Computed values

Crystal & Space group & System & Theory & Remark & Result \\
\hline
orthorhombic titanium disilicide (TiSi$_{2}$) & Fddd & V_Ti–S complex & r2SCAN+rVV10 on rescaled r2SCAN geometries & not checked against measurements; the lowest interstitial has a host atom off its site, which may take a high barrier to reach & log10 of the vacancy concentration per host atom required to trap 50% of the S at 800 °C -11.2 \\
trigonal ditantalum nitride (Ta$_{2}$N) & P$\bar{3}$1m & V_N–S complex, lowest in energy of the symmetry-distinct N sites & DFT (r2SCAN) & not checked against measurements; the lowest interstitial has a host atom off its site, which may take a high barrier to reach; in the undisturbed crystal it would dissolve less, bind to vacancies more strongly and perhaps move faster & log10 of the vacancy concentration per host atom required to trap 50% of the S at 100 °C -36.2; log10 of the vacancy concentration per host atom required to trap 50% of the S at 400 °C -20.1; log10 of the vacancy concentration per host atom required to trap 50% of the S at 800 °C -12.7 \\